## NiTa (P4/mmm), neutral Vac_{Ni} defect, nickel-rich, 32 atoms/cell
r2SCAN meta-GGA results
E_form: 2.25 eV

## cesium arsenide (P63cm), neutral Vac_{Cs} defect (next to 4 As and 8 Cs), cesium-rich, 24 atoms/cell
r²SCAN+rVV10 results
E_form: 1.01 eV

## MnC2N2S2 (P-1), neutral Vac_{S} defect, supercell size: 28 atoms, reference: pure elements
rev-vdW-DF2 results
E_form: 1.45 eV

## Zn8Pd4Y (C2/m), neutral Zn_{Pd} defect, supercell size: 26 atoms, reference: pure elements
HSE06 hybrid DFT results
remark: doubtful: it includes the strain energy of another functional's geometry
E_form: 1.12 eV

## Pd2Ca2Sr (P4/mbm), neutral Vac_{Sr} defect, supercell size: 30 atoms, reference: pure elements
r2SCAN meta-GGA results
E_form: 1.30 eV

## Cu2BaSi (Pmmn), neutral Si_{i} defect, supercell size: 32 atoms, reference: pure elements
PET-MAD-S 1.6 (machine-learned potential) results
E_form: 0.70 eV

## Sn3Ge3Se5Te (P3m1), neutral Sn vacancy (site 1 of 3), 36-atom cell, from the pure elements
MACE-MPA-0 (machine-learned potential) results
E_form: 0.50 eV

## Ba2Mg2Ga (C2/c), neutral Ga interstitial, 40-atom cell, from the pure elements
DFT-LDA results
remark: doubtful: it includes the strain energy of another functional's geometry
E_form: -0.13 eV

## antiperovskite PbLa3C, neutral Vac_{Pb} defect, supercell size: 40 atoms, reference: pure elements
optB86b-vdW results
remark: doubtful: it includes the strain energy of another functional's geometry
E_form: 3.90 eV

## Ni3Co3Fe4 (Pm), neutral Vac_{Co} defect (next to 4 Co, 2 Fe and 6 Ni), supercell size: 40 atoms, reference: pure elements
r²SCAN+rVV10 results
remark: doubtful: it includes the strain energy of another functional's geometry
E_form: 1.25 eV

## Sb4STe5, neutral Te vacancy (site 5 of 5) in a sheet, 20-atom cell, from the pure elements
HSE06 hybrid DFT results
remark: doubtful: it includes the strain energy of another functional's geometry
E_form: 1.40 eV

## SnPd2SrAs (P4/nmm), neutral Vac_{As} defect, supercell size: 30 atoms, reference: pure elements
DFT-LDA results
remark: doubtful: it includes the strain energy of another functional's geometry
E_form: 1.67 eV

## HfTiSb (P4/nmm), neutral Hf vacancy, 24-atom cell, from the pure elements
BLYP results
remark: doubtful: it includes the strain energy of another functional's geometry
E_form: 0.68 eV

## AlGa3P3Sb (R3m), neutral Vac_{Sb} defect, supercell size: 32 atoms, reference: pure elements
vdW-DF2 results
remark: doubtful: it includes the strain energy of another functional's geometry
E_form: -0.07 eV

## HfTi2O6 (Cm), neutral O interstitial, 36-atom cell, from the pure elements
r²SCAN+rVV10 results
E_form: 1.50 eV

## Cd4SSe2Te (Pma2), neutral S_{Se} defect (site 1 of 2), supercell size: 32 atoms, reference: pure elements
HSE06 hybrid DFT results
E_form: 0.00 eV

## NiCa6As2 (P-62m), neutral Vac_{Ca} defect (11-fold site), supercell size: 27 atoms, reference: pure elements
r2SCAN meta-GGA results
E_form: 0.82 eV

## TiNbW2Al12 (Pmmm), neutral W-on-Al antisite (site 1 of 6), 32-atom cell, from the pure elements
HSE06 hybrid DFT results
remark: doubtful: it includes the strain energy of another functional's geometry
E_form: 1.41 eV

## Ca4Cu (P-1), neutral Ca vacancy (7-fold site), 30-atom cell, Cu-rich
vdW-DF-cx results
remark: doubtful: it includes the strain energy of another functional's geometry
E_form: 1.78 eV

## Ga4CuAu3Sr2 (C222), neutral Vac_{Au} defect (4-fold site), supercell size: 30 atoms, reference: pure elements
vdW-DF2 results
remark: doubtful: it includes the strain energy of another functional's geometry
E_form: -0.18 eV

## ordered Hf0.5Zr0.5Ni2 (F-43m), neutral Vac_{Zr} defect, supercell size: 24 atoms, reference: pure elements
optB86b-vdW results
remark: doubtful: it includes the strain energy of another functional's geometry
E_form: 0.91 eV

## NiTiSi4 (C2/m), neutral Si_{Ni} defect, supercell size: 36 atoms, reference: pure elements
HSE06 hybrid DFT results
remark: doubtful: it includes the strain energy of another functional's geometry
E_form: 3.71 eV

## Ca2Au3Sn2 (C2/m), neutral Ca vacancy (next to 7 Au, 1 Ca and 6 Sn), 42-atom cell, from the pure elements
r2SCAN meta-GGA results
remark: doubtful
E_form: 2.58 eV

## Nb5C4N (R-3m), neutral Vac_{C} defect (site 2 of 2), supercell size: 40 atoms, reference: pure elements
PET-OMat-S (machine-learned potential) results
E_form: -0.07 eV